1. intermetallic Au$_2$Ag$_8$Zn in C2/m: PBEsol lowest optical phonon at the zone centre (negative if imaginary) 64.84 cm⁻¹
2. CCrNTi in P4mm: r2SCAN (remark: doubtful) lowest optical phonon at the zone centre (negative if imaginary) 153.5 cm⁻¹
3. Cd4HgO5 in I4/m: SevenNet-0 (machine-learned potential) lowest optical phonon at the zone centre (negative if imaginary) 74.04 cm⁻¹
4. intermetallic HfIrCoIn in F$\bar{4}$3m: PBEsol lowest optical phonon at the zone centre (negative if imaginary) 147.9 cm⁻¹
5. Ta2Pt in I4/mmm: PET-OMAD-S (machine-learned potential) lowest optical phonon at the zone centre (negative if imaginary) 101.3 cm⁻¹
6. B$_2$Ba$_2$MgS$_6$ in C2/m: PET-MAD-S 1.6 (machine-learned potential) lowest optical phonon at the zone centre (negative if imaginary) 57.34 cm⁻¹
7. intermetallic Mn$_3$Fe$_4$Co$_2$Ni in Pmmm: PET-OMat-S (machine-learned potential) lowest optical phonon at the zone centre (negative if imaginary) 56.45 cm⁻¹
8. strontium platinum zinc germanide SrPt$_2$ZnGe in I$\bar{4}$m2: PBEsol lowest optical phonon at the zone centre (negative if imaginary) 71.76 cm⁻¹